* nitrogen vacancy near the Al₂SiO₅/GaN(0001) interface, 4.1 Å into GaN from interface 1, Ga-polarity (0001) face of GaN touching Al₂SiO₅, 4 bonds to Ga: hybrid DFT (HSE06) (remark: one site in one model; this method missed its lab check) +3/+1 CTL relative to the GaN VBM 0.42 eV, (+3/+1) charge transition level below the CBM of GaN 2.80 eV, thermodynamic charge-state transition energy (+3/+1) measured from the valence band top of amorphous Al₂SiO₅ 1.20 eV, (+3/+1) charge transition level below the CBM of amorphous Al₂SiO₅ 4.52 eV, +1/0 CTL relative to the GaN VBM 2.95 eV, (+1/0) charge transition level below the CBM of GaN 0.26 eV
* C on N's site with added H near the interface of Al2O3 on GaN(0001), 1.5 Å deep in GaN, interface 1, Ga-face (0001) GaN/Al₂O₃: DFT (r2SCAN) (remark: one site in one model; a metastable level in HSE06; includes a wider rearrangement of the stack; its depth differs with its charge; the same calculation in HSE06 missed its lab check) +3/+2 CTL relative to the GaN VBM 0.46 eV
* Ga dangling bond with three N back-bonds plus an added O atom near the interface between SiO₂ and the polar faces of GaN, 0.7 Å deep in GaN, interface 1, Ga-face (0001) GaN/SiO₂: HISS (remark: one site in one model; a lower structure may be missing; the passivant also bonds to other atoms; the same calculation in HSE06 missed its lab check) +1/0 CTL relative to the GaN VBM 1.32 eV, 0/-1 CTL relative to the GaN VBM 1.58 eV